| crystal | symmetry | system | theory | remark | result |
|---|---|---|---|---|---|
| Al at the Cu(111)/Ta₂N(0001) coincidence interface (trigonal Ta₂N, Ta-terminated) | - | most stable site, one solute atom per 0.72 nm², matched at 13:9 surface cells, rotated by 13.9°, Ta2N strained by -1.2% and -1.2% | r²SCAN | an idealized interface, with no sites tried inside the Ta2N | shortest Al-Cu distance from the solute 2.39 Å; shortest Al-Ta distance from the solute 2.76 Å; Voronoi volume of the Al solute 12.8 Å³ |
| the gas-phase reaction GeCpCl3 → GeCl3 + Cp | - | - | a collision-limit estimate on ωB97M(2)//PBE0-D3(BJ) | not checked against measurements | log10 of an upper bound on the high-pressure rate constant in s⁻¹ (200 °C) -9.4; log10 of an upper bound on the high-pressure rate constant in s⁻¹ (300 °C) -4.3; log10 of an upper bound on the high-pressure rate constant in s⁻¹ (400 °C) -0.7 |
| non-crystalline In-Zn oxide of metal composition In:Zn = 5:1 | - | O atom (bonded to 3 In and 1 Zn; 3.20 Å from the defect) at an O vacancy holding one H (charge +1; as H on metal; the missing O was bonded to 4 In; nearest metals In at 2.0 Å, In at 2.2 Å, In at 2.8 Å, In at 3.0 Å and In at 3.6 Å) | HSE06 on r2SCAN geometries | such values missed their lab check; a learned potential made the glass; the sign means little, as η is near 1 | quadrupole coupling C_Q of ¹⁷O -2.88 MHz |
| amorphous In-Ga-Zn oxide (In:Ga:Zn = 4:2:3) | - | 16 Ga atoms, defect-free, quenched sample 4 | LAK on r2SCAN geometries | such values missed their lab check; a learned potential made the glass | mean size of the quadrupole coupling C_Q of ⁷¹Ga (over all) 17.7 MHz; mean size of the quadrupole coupling C_Q of ⁷¹Ga (over the 11 bonded to 4 O) 19.9 MHz; mean size of the quadrupole coupling C_Q of ⁷¹Ga (over the 5 bonded to 5 O) 12.6 MHz |
| β-silicon nitride | - | interstitial H, charge -1, no free-carrier scattering, 1e20 defects/cm³, averaged over directions | r2SCAN + T-matrix and Boltzmann transport | this method missed its lab check on dopants that give free carriers; the defect's scattering is probably a little low; this method makes the pure crystal's conductivity far too high | added thermal resistivity at 300 K 2.2 m K/kW |
| reaction Sc(N(CH3)2)3(g) + 3 Al(CH3)3(g) + 3 H2(g) → Al3Sc(s) + 3 HCN(g) + 12 CH4(g) | - | - | optB88-vdW//rev-vdW-DF2 | this method missed its lab check, putting depositions too far uphill | electronic reaction energy -2.66 eV; reaction free energy with each gas at 1 bar (200 °C) -6.86 eV; reaction free energy with each gas at 1 bar (300 °C) -7.75 eV; reaction free energy with each gas at 1 bar (400 °C) -8.60 eV |
| wurtzite GaN | P63mc | interstitial Ni | HSE06 | a lower state may be missing; less sure for a partly filled d or f shell; the host's gap may be too narrow; this method missed its lab check | transition level above valence band (+2/+1) 1.28 eV; transition level below conduction band (+2/+1) 1.94 eV; transition level above valence band (+1/0) 2.40 eV; transition level below conduction band (+1/0) 0.81 eV |
| pristine Ru(0001) | - | Cl atom (bonded to 3 Ru of the surface) of reacted SiMeCl3 (split into CH3Cl2Si (on Ru) and Cl (on Ru)), coverage 0.99 per nm² | r2SCAN ΔSCF on r2SCAN+rVV10 geometries | its lab check passed, but had no case like this; other products may be lower | core-level Cl 2p3/2 binding energy (from the Fermi level, calibrated to one measured line) 198.86 eV |
| amorphous oxide with a metal composition of In:Ga:Zn = 5:1:6 | - | O atom (neighbours Ga at 2.02 Å (which has 4 O), Zn at 2.03 Å (4 O), In at 2.14 Å (5 O), In at 2.15 Å (5 O); 2.39 Å from the defect) at an O vacancy (charge 0; the missing O was bonded to 1 In, 1 Ga and 2 Zn; nearest metals Ga at 1.7 Å, In at 1.8 Å, Zn at 1.9 Å, Zn at 2.8 Å and Zn at 2.9 Å) | r2SCAN with half a core hole | such values missed their lab check; a learned potential made the glass | shift of the onset of the O K-edge absorption (relative to the same atom without the defect) -0.25 eV; shift of the centroid of the O K-edge absorption (relative to the same atom without the defect) -0.14 eV |
| gaseous MoCl3(NEtMe) | - | name: trichloro(ethylmethylamido)molybdenum | r2SCAN-D4//ωB97X-D3(BJ) | not checked against measurements | vertical ionization energy 7.52 eV; adiabatic ionization energy 7.18 eV; vertical electron affinity 1.04 eV; adiabatic electron affinity 1.92 eV; anion vertical detachment energy 2.73 eV |
| gaseous Ti(OMe)3(SMe) | - | name: (methanethiolato)trimethoxotitanium | ωB97M-V without VV10//ωB97X-D3(BJ) | not checked against measurements | mean static electronic polarizability 19.1 Å³ |
| AlN(10-10) surface with each top-layer Al capped by one NH₂ and each top-layer N by one H | - | band of the bend of NH bonded to three Al (the higher in wavenumber of 2 such; 2 modes per cell) at the reacting site before the step N-H* + SiMe3(NMe2) → N-SiMe3* + HNMe2, 0.9 nm² cell | PBEsol | not checked against measurements | infrared intensity (per cell, field normal to the surface) 0.1 km/mol |
| SiO₂(101) (α-cristobalite) with a surface hydroxyl density of 4.9 nm⁻² in the form of single silanols | - | etch step (*O)3SiF + HF(g) + H2O(g) → (*O)2SiF2 + *OH + H2O(g) (HF breaking the Si-O back bond, with H2O as the proton's relay), 1.63 nm² cell | r2SCAN+rVV10 | not checked against measurements; a better way to the gas may need less | desorption energy of the gaseous product 0.56 eV |
| amorphous oxide with a metal composition of In:Ga:Zn = 1:4:1 | - | Ga atom (bonded to 4 O; 3.14 Å from the defect) at an O vacancy holding one H (charge +1; as H on metal; the missing O was bonded to 3 Ga; nearest metals Ga at 1.8 Å, Ga at 2.3 Å, Ga at 2.8 Å, Ga at 3.0 Å and Ga at 3.1 Å) | HSE06 on r2SCAN geometries | such values missed their lab check; a learned potential made the glass | quadrupole coupling C_Q of ⁷¹Ga 26.6 MHz |
| peroxo species hosting self-trapped holes (charge state +2) in reduced-density a-InGaZnO₄ (4.75 g/cm³) | - | on atoms within a few Å of an O site at the top of the valence band, originally bonded to Zn at 1.91 Å, Zn at 1.98 Å, In at 2.06 Å | HISS | a learned potential made the glass; not checked against measurements, and a related check on crystals missed; one site in one model | transition level below conduction band (+2/0) 2.38 eV; transition level above valence band (+2/0) 1.23 eV |
| non-crystalline In-Zn oxide of metal composition In:Zn = 1:3 | - | O atom (bonded to 1 In and 3 Zn; 3.54 Å from the defect) at an O vacancy holding one H (charge +1; as H on metal; the missing O was bonded to 2 In and 2 Zn; nearest metals Zn at 1.8 Å, Zn at 2.3 Å, In at 2.5 Å, In at 2.6 Å and Zn at 2.8 Å) | LAK on r2SCAN geometries | such values missed their lab check; a learned potential made the glass | quadrupole coupling C_Q of ¹⁷O -2.34 MHz |
| gas-phase dissociation ZnEt(iBu) → Zn(iBu) + C2H5 | - | - | ωB97M-V//ωB97X-D3(BJ) | not checked against measurements | bond dissociation energy at 0 K 2.85 eV |
| polar Pca2₁ ZrO₂ containing Ca on 9.38% of cation sites together with compensating O-site vacancies on 4.69% of O sites | - | stress-free, one quasi-random Zr29Ca3O61 cell | r2SCAN+rVV10 | the polar phase is strongly distorted | density 5.667 g/cm³; effective polar phonon frequency 276 cm-1 |
| acid dissociation [Pd(C₂H₃N₃)(H₂O)₃]²⁺ ⇌ [Pd(C₂H₃N₃)(OH)(H₂O)₂]⁺ + H⁺ in water | - | ligand, in any protonation state: 1,2,4-triazole | ωB97M-V/SMD//B3LYP-D4 with 12 explicit outer waters plus a DLPNO-CCSD(T) correction found without them | the same calculation in ωB97M-V/SMD missed its lab check; the method's mean absolute error on like measurements is 1.9 log units | pKa at 25 °C 3.7 |
| hydroxylated α-Al2O3(0001), with 15.3 bridging OH per nm² | - | ordered monolayer of the silanetriol C18H40O3Si (O-H* + R-Si(OH)3 → O-Si(OH)2R* + H2O, R = octadecyl) | r2SCAN+rVV10 on rev-vdW-DF2 geometries | not checked against measurements; the silanes aren't cross-linked; a small difference, which magnifies errors | reaction energy per added molecule (on going from 3.41 to 5.11 per nm², negative if favourable) -0.4 eV |
| amorphous In-Ga-Zn oxide (In:Ga:Zn = 1:2:1) | - | Ga atom (bonded to 4 O; 3.42 Å from the defect) at interstitial H (charge -1; as a hydroxyl; nearest metals Zn at 2.4 Å, Ga at 2.5 Å, Zn at 2.6 Å, Ga at 2.7 Å and Zn at 2.7 Å) | HSE06 on r2SCAN geometries | such values missed their lab check; a learned potential made the glass; it may ionize in a larger cell; metals trap two of the electrons, and in HSE06 such forms are almost never as stable as charge +1 | quadrupole coupling C_Q of ⁷¹Ga 8.4 MHz |
| BaAl2Ge2 | Pnma | r2SCAN structure, axes b < a < c | r²SCAN | its Fermi surface is small, so slight doping could change this greatly | ballistic conductance per area (across the (001) plane) 0.0150 ×10¹⁵ S/m²; ballistic conductance per area (across the (100) plane) 0.0236 ×10¹⁵ S/m²; ballistic conductance per area (across the (010) plane) 0.0390 ×10¹⁵ S/m²; ballistic conductance per area (across the (110) plane) 0.0371 ×10¹⁵ S/m²; ballistic conductance per area (across the (101) plane) 0.0210 ×10¹⁵ S/m²; ballistic conductance per area (across the (011) plane) 0.0369 ×10¹⁵ S/m² |
| the reaction Hdmap* → dmap* + H* on Al/Ni-terminated NiAl(110) | - | Hdmap: 1-dimethylamino-2-propanol, dmap: 1-dimethylamino-2-propoxide | rev-vdW-DF2 | not checked against measurements | reaction energy (each species adsorbed separately) -0.75 eV |
| Ga in place of one Al atom 2.8 Å below the Al-terminated RuAl(100) surface | - | - | RPBE on rescaled rev-vdW-DF2 geometries | the same calculation in rev-vdW-DF2 missed its lab check on pure metals | substitution energy (Ga taken from gaseous GaH3 minus 3/2 H2, Al returned to solid Al) -0.40 eV; segregation energy (from the like site 5.8 Å deep, negative if this site is favored) 0.00 eV |